Computed values

[rev-vdW-DF2] disodium oxide (Na2O) (space group P-3m1, #164) (remark: without LO-TO splitting): ω_max(Γ) = 346 cm-1
[HSE06] Sr2PtAu (space group P4/mmm, #123) (remark: without LO-TO splitting): ω_max(Γ) = 154 cm-1
[LDA] lithium nitridoborate (Li3BN2) (space group P4_2/mnm, #136) (remark: without LO-TO splitting): ω_max(Γ) = 1733 cm-1
[SevenNet-0 (machine-learned potential)] Hg2SnGeP4 (space group I-4, #82), constrained to the Hg2SnGeAs4 lattice (remark: without LO-TO splitting): ω_max(Γ) = 259 cm-1
[PET-MAD-S 1.6 (machine-learned potential)] Ag2SnSSe2 (space group Cmc2_1, #36) (remark: without LO-TO splitting): ω_max(Γ) = 285 cm-1
[PET-OMAD-S (machine-learned potential)] Hf3TaCN3 (space group Pm-3m) (remark: without LO-TO splitting): ω_max(Γ) = 595 cm-1
[r2SCAN] aluminium phosphide (AlP) (space group P4_2/mnm, #136), (100) plane strained biaxially by -1.5% (remark: without LO-TO splitting): ω_max(Γ) = 475 cm-1
[SG4] KIrTe2 (space group P-3m1, #164) (remark: without LO-TO splitting): ω_max(Γ) = 188 cm-1